Computed values

According to HISS, an O vacancy near the interface of amorphous La2O3 on amorphous SiO2 (3.3 Å into the amorphous SiO2 from interface 1, at a site bonded to 2 Si) (remark: one site in one model; a metastable level in HSE06; the same calculation in HSE06 missed its lab check) has a (+2/+1) charge transition level above the VBM of amorphous La2O3 of 1.47 eV, a (+1/0) charge transition level above the VBM of amorphous La2O3 of 0.79 eV and a (0/-1) charge transition level above the VBM of amorphous La2O3 of 4.81 eV.